compound & space group & case & method & result \\
\hline
YbCo2Ga2 & I4/mmm & - & mBEEF & density of states within about 0.2 eV of the Fermi energy 0.415 states/eV per atom \\
AgCuI4Mg & Ama2, orthorhombic & - & r²SCAN & cell volume per atom 35 Å^3/atom \\
GeNi7 & P-6m2, hexagonal & (0001) biaxial strain, ε = +3.6% & r2SCAN-L & density of states within about 0.2 eV of the Fermi energy 1.506 states/eV per atom; spin polarisation of the electronic states near the Fermi level -69.54 %; highest spin moment of any atom 0.675 μB \\
C2H2N2S & Pnma, orthorhombic & - & r2SCAN-L & hole effective mass (harmonic mean over directions) 3.745 m₀ \\